DFT results

amorphous InGaZnO4 of low density (4.75 g/cm³), Ga atom (bonded to 4 O at 1.82 to 1.85 Å), defect-free, quenched sample 6 by HSE06 on r2SCAN geometries (remark: such values missed their lab check; a learned potential made the glass) => quadrupole coupling C_Q of ⁷¹Ga 10.4 MHz
indium gallium oxide (amorphous, 1 In per 2 Ga), Ga atom (neighbours O at 1.89, 1.91, 2.04, 2.05 and 2.09 Å; nearest metal Ga at 3.02 Å; 3.66 Å from the defect) at interstitial H (charge +1; as a hydroxyl; nearest metals Ga at 2.4 Å, In at 2.5 Å, Ga at 2.6 Å, In at 2.7 Å and Ga at 2.8 Å) by HSE06 on r2SCAN geometries (remark: such values missed their lab check; a learned potential made the glass) => quadrupole coupling C_Q of ⁷¹Ga 26.9 MHz, field-gradient asymmetry η 0.25
indium gallium oxide (amorphous, 3 In per 1 Ga), Ga atom (bonded to 4 O; 3.11 Å from the defect) at interstitial H (charge -1; as H on metal; nearest metals In at 1.8 Å, In at 2.0 Å, Ga at 2.8 Å, In at 3.0 Å and Ga at 3.1 Å) by r2SCAN meta-GGA (remark: such values missed their lab check; a learned potential made the glass; usually not the lowest form at this charge) => quadrupole coupling C_Q of ⁷¹Ga 17.1 MHz, field-gradient asymmetry η 0.79
amorphous In-Ga oxide (In:Ga = 1:5), Ga atom (neighbours O at 1.91, 1.92, 2.02, 2.09 and 2.25 Å; H at 1.66 Å; nearest metal Ga at 3.02 Å; 1.66 Å from the defect) at interstitial H (charge -1; as H on metal; nearest metals Ga at 1.7 Å, In at 2.3 Å, Ga at 2.5 Å, In at 2.8 Å and In at 3.1 Å) by r2SCAN meta-GGA (remark: such values missed their lab check; a learned potential made the glass; usually not the lowest form at this charge) => quadrupole coupling C_Q of ⁷¹Ga 29.9 MHz, field-gradient asymmetry η 0.59
amorphous Ga2O3, Ga atom (bonded to 4 O; 2.88 Å from the defect) at interstitial H (charge -1; as H on metal; nearest metals Ga at 1.6 Å, Ga at 2.4 Å, Ga at 2.6 Å, Ga at 2.9 Å and Ga at 2.9 Å) by LAK on r2SCAN geometries (remark: such values missed their lab check; a learned potential made the glass; the structure isn't a minimum in HSE06; usually not the lowest form at this charge) => quadrupole coupling C_Q of ⁷¹Ga -21.5 MHz
gallium zinc oxide (amorphous, 5 Ga per 1 Zn), Ga atom (bonded to 5 O; 2.65 Å from the defect) at interstitial H (charge -1; as a hydroxyl; nearest metals Ga at 2.5 Å, Ga at 2.6 Å, Ga at 2.6 Å, Ga at 2.7 Å and Ga at 2.8 Å) by HSE06 on r2SCAN geometries (remark: such values missed their lab check; a learned potential made the glass; metals trap two of the electrons, and in HSE06 such forms are almost never as stable as charge +1) => quadrupole coupling C_Q of ⁷¹Ga 19.4 MHz
amorphous In-Ga-Zn oxide (In:Ga:Zn = 1:2:1), Ga atom (bonded to 4 O; to 5 O without the defect; 2.49 Å from the defect) at an O vacancy (charge 0; the missing O was bonded to 1 In, 2 Ga and 1 Zn; nearest metals In at 1.4 Å, Ga at 1.8 Å, Zn at 2.5 Å, Ga at 2.5 Å and Ga at 3.5 Å) by LAK on r2SCAN geometries (remark: such values missed their lab check; a learned potential made the glass) => quadrupole coupling C_Q of ⁷¹Ga -11.5 MHz
In-Ga-Zn oxide (amorphous, 2:1:3 metal atomic ratio), Ga atom (bonded to 4 O; 2.01 Å from the defect) at an O vacancy (charge 0; the missing O was bonded to 1 In, 1 Ga and 2 Zn; nearest metals Zn at 1.7 Å, In at 1.7 Å, Ga at 2.0 Å, Zn at 2.4 Å and Zn at 3.5 Å) by r2SCAN meta-GGA (remark: such values missed their lab check; a learned potential made the glass; it may ionize in a larger cell; includes a lasting rearrangement of the glass) => quadrupole coupling C_Q of ⁷¹Ga 18.4 MHz, field-gradient asymmetry η 0.32
In-Ga-Zn oxide (amorphous, 1:3:2 metal atomic ratio), Ga atom (bonded to 4 O; 3.51 Å from the defect) at an O vacancy holding two H (charge +2; as one H on metal and a hydroxyl; the missing O was bonded to 2 In and 1 Ga; nearest metals Ga at 1.9 Å, In at 2.1 Å, In at 2.2 Å, Ga at 3.2 Å and Ga at 3.2 Å) by HSE06 on r2SCAN geometries (remark: such values missed their lab check; a learned potential made the glass) => quadrupole coupling C_Q of ⁷¹Ga 15.4 MHz
amorphous In-Ga-Zn oxide (In:Ga:Zn = 2:1:1), Ga atom (bonded to 5 O; 3.41 Å from the defect) at interstitial H (charge -1; as H on metal; nearest metals In at 1.7 Å, In at 2.1 Å, Zn at 2.5 Å, In at 3.2 Å and In at 3.4 Å) by LAK on r2SCAN geometries (remark: such values missed their lab check; a learned potential made the glass; usually not the lowest form at this charge; includes a lasting rearrangement of the glass) => quadrupole coupling C_Q of ⁷¹Ga -13.9 MHz
amorphous In-Ga-Zn oxide (In:Ga:Zn = 2:3:1), Ga atom (bonded to 5 O; 3.18 Å from the defect) at an O vacancy holding one H (charge +1; as H on metal; the missing O was bonded to 1 In and 2 Ga; nearest metals Ga at 2.0 Å, In at 2.0 Å, Ga at 2.4 Å, Ga at 3.5 Å and Zn at 3.5 Å) by r2SCAN meta-GGA (remark: such values missed their lab check; a learned potential made the glass) => quadrupole coupling C_Q of ⁷¹Ga -21.0 MHz, field-gradient asymmetry η 0.27
amorphous In-Ga oxide (In:Ga = 1:1), Ga atom (neighbours O at 1.79, 1.83, 1.92, 1.99 and 2.12 Å; nearest metal Ga at 2.88 Å; 2.44 Å from the defect) at interstitial H (charge +1; as a hydroxyl; nearest metals Ga at 2.4 Å, In at 2.6 Å, Ga at 2.9 Å, In at 3.0 Å and In at 3.2 Å) by HSE06 on r2SCAN geometries (remark: such values missed their lab check; a learned potential made the glass) => quadrupole coupling C_Q of ⁷¹Ga -30.9 MHz, field-gradient asymmetry η 0.18
In-Ga-Zn oxide (amorphous, 2:2:1 metal atomic ratio), Ga atom (bonded to 4 O; 3.98 Å from the defect) at interstitial H (charge +1; as a hydroxyl; nearest metals Ga at 2.4 Å, In at 2.5 Å, Zn at 2.8 Å, Ga at 2.9 Å and In at 3.4 Å) by LAK on r2SCAN geometries (remark: such values missed their lab check; a learned potential made the glass) => quadrupole coupling C_Q of ⁷¹Ga -19.0 MHz
In-Ga-Zn oxide (amorphous, 2:1:2 metal atomic ratio), Ga atom (bonded to 4 O; 3.78 Å from the defect) at an O vacancy holding two H (charge 0; as two H on metals; the missing O was bonded to 2 In, 1 Ga and 1 Zn; nearest metals Zn at 1.9 Å, In at 2.2 Å, Ga at 2.3 Å, In at 2.6 Å and Zn at 3.1 Å) by r2SCAN meta-GGA (remark: such values missed their lab check; a learned potential made the glass; includes a lasting rearrangement of the glass; the sign means little, as η is near 1) => quadrupole coupling C_Q of ⁷¹Ga 9.6 MHz, field-gradient asymmetry η 0.93
In-Ga-Zn oxide (amorphous, 3:2:1 metal atomic ratio), Ga atom (bonded to 4 O; 3.85 Å from the defect) at an O vacancy (charge 0; the missing O was bonded to 2 In and 2 Ga; nearest metals In at 1.9 Å, Ga at 2.2 Å, In at 2.3 Å, Ga at 2.4 Å and In at 2.9 Å) by r2SCAN meta-GGA (remark: such values missed their lab check; a learned potential made the glass; the sign means little, as η is near 1) => quadrupole coupling C_Q of ⁷¹Ga -15.4 MHz, field-gradient asymmetry η 0.98
In-Ga-Zn oxide (amorphous, 1:1:4 metal atomic ratio), Ga atom (bonded to 4 O; 3.06 Å from the defect) at an O vacancy holding one H (charge -1; as H on metal; the missing O was bonded to 1 In and 2 Zn; nearest metals Zn at 1.9 Å, Zn at 1.9 Å, In at 2.5 Å, Zn at 3.0 Å and Ga at 3.1 Å) by LAK on r2SCAN geometries (remark: such values missed their lab check; a learned potential made the glass; metals trap two of the electrons, and in HSE06 such forms are almost never as stable as charge +1; includes a lasting rearrangement of the glass) => quadrupole coupling C_Q of ⁷¹Ga 21.8 MHz
amorphous In-Ga-Zn oxide (In:Ga:Zn = 5:1:6), Ga atom (bonded to 5 O; 3.80 Å from the defect) at interstitial H (charge -1; as H on metal; nearest metals In at 2.1 Å, In at 2.2 Å, In at 2.2 Å, In at 2.9 Å and Zn at 2.9 Å) by r2SCAN meta-GGA (remark: such values missed their lab check; a learned potential made the glass; usually not the lowest form at this charge; the sign means little, as η is near 1) => quadrupole coupling C_Q of ⁷¹Ga 13.0 MHz, field-gradient asymmetry η 0.95
amorphous In-Ga-Zn oxide (In:Ga:Zn = 1:1:2), Ga atom (bonded to 4 O; 3.96 Å from the defect) (the lower in coupling of 2 such) at an O vacancy holding two H (charge 0; as two H on metals; the missing O was bonded to 3 In and 1 Zn; nearest metals In at 2.1 Å, Zn at 2.3 Å, In at 2.5 Å, In at 2.6 Å and Zn at 3.4 Å) by LAK on r2SCAN geometries (remark: such values missed their lab check; a learned potential made the glass; includes a lasting rearrangement of the glass) => quadrupole coupling C_Q of ⁷¹Ga -15.1 MHz